HfSn, (11-20)-cut slab, t ≈ 8 Å, outermost Hf atoms replaced with Rh by PBEsol => mean distance to the nearest neighbour 2.765 Å, height between the outermost atoms 6.199 Å
(010)-oriented orthorhombic Ga3AsBi2 surface in No. 44, 6.5 Å thick film by PBEsol => mean distance to the nearest neighbour 2.580 Å, distance between the film's outermost nuclei 4.882 Å, shortest distance between two atoms 2.486 Å
(11-20)-oriented hexagonal TaNbN2 surface in No. 187, 8.9 Å thick film by PBEsol => mean distance to the nearest neighbour 2.102 Å, distance between the film's outermost nuclei 7.339 Å, shortest distance between two atoms 2.001 Å
MgTaNbO6 in P-421m, (100) surface, 7.1 Å film by r2SCAN => mean distance to the nearest neighbour 1.907 Å, distance between the film's outermost nuclei 6.785 Å, shortest distance between two atoms 1.792 Å
(100)-oriented orthorhombic Ta2VC3 surface in No. 71, 9.2 Å thick film by PBEsol => mean distance to the nearest neighbour 2.089 Å, distance between the film's outermost nuclei 7.771 Å, shortest distance between two atoms 1.941 Å
(001)-oriented tetragonal GeO2 surface, 5.8 Å thick film by r2SCAN => mean distance to the nearest neighbour 1.791 Å, distance between the film's outermost nuclei 5.720 Å, shortest distance between two atoms 1.791 Å
(11-20)-oriented rhombohedral ScTaC2 surface in No. 166, 9.5 Å thick film by PBEsol => mean distance to the nearest neighbour 2.131 Å, distance between the film's outermost nuclei 7.888 Å, shortest distance between two atoms 2.038 Å
TiMoGe2Si2 in F222, (110) surface, 8.4 Å film by PBE => mean distance to the nearest neighbour 2.531 Å, distance between the film's outermost nuclei 7.853 Å, shortest distance between two atoms 2.465 Å
AlBN2, (11-20) film, about 7 Å thick ({110} on the underlying cubic axes), with Sc for the outermost Al by PBEsol => mean distance to the nearest neighbour 1.614 Å, height between the outermost atoms 6.466 Å, distance from a replaced site to the nearest atom of the rest of the film 1.989 Å
(111)-oriented vacancy-ordered double perovskite Cs2SnBr6 surface, 6.2 Å thick film by r2SCAN => mean distance to the nearest neighbour 2.879 Å, distance between the film's outermost nuclei 3.036 Å, shortest distance between two atoms 2.633 Å
Mo2AsP in Pmc21, (010) surface, 6.4 Å film by PBE => mean distance to the nearest neighbour 2.393 Å, distance between the film's outermost nuclei 5.084 Å, shortest distance between two atoms 2.344 Å
blue gold (AuIn2), (110)-oriented surface, 6.9 Å thick film by PBEsol => mean distance to the nearest neighbour 2.818 Å, distance between the film's outermost nuclei 4.846 Å, shortest distance between two atoms 2.791 Å